Formula; Symmetry; Case; Theory; Result
WMn2Pt; P4/mmm, no. 123; -0.8% uniaxial strain along [110]; PBEsol+SOC; "mean density of states in a window of roughly ±0.2 eV centred on EF 0.794 states/eV per atom; highest spin magnetic moment among all atomic sites 1.125 Bohr magnetons; magnitude of the largest atomic orbital magnetic moment 0.018 Bohr magnetons"
CdHg5Te6; P3m1, no. 156; -; LDA; atomic volume 33.9 Å^3/atom
In3O2; R-3m; -; PET-OMAD-S (machine-learned potential); lowest zone-centre optic mode frequency (negative when imaginary) -32.46 cm⁻¹
Mg2CdZnO4; P-4m2; +0.5% uniaxial strain along [001]; LDA; theoretical smallest direct gap 1.321 eV
SrNiGe3; Fmm2, no. 42; -; LDA; theoretical bandgap energy 0.00 eV
K3SH; Pm-3m, no. 221; -; PBEsol; ε(0) 26.9
B4N2AsP; Pm; at 4.5 GPa; r2SCAN+rVV10; atomic volume 8.9 Å^3/atom
GaAl4As4Sb; Imm2, no. 44; -; AM05; theoretical bandgap energy 1.13 eV